Formula	Case	Theory	Remark	Result
BCl3 adsorbed on the clean β-Mo2N(001) surface	undissociated, 0.69 molecules/nm²	r2SCAN+rVV10	the surface is metastable, as it has a lower form; at best metastable, as a reacted form is lower in r2SCAN+rVV10	shortest bond from adsorbate Cl to surface Mo 2.54 Å; shortest bond from adsorbate B to surface Mo 2.24 Å; largest change in B-Cl bond length on adsorption 0.174 Å
Cl2 on O-precovered Mo(110) (half monolayer, threefold hollows, 2×1 periodicity)	coverage 0.89 per nm², reacted: split into 2 × Cl (on Mo), 1 Cl-Cl bond opened	r2SCAN+rVV10	-	shortest bond from adsorbate Cl to surface Mo 2.48 Å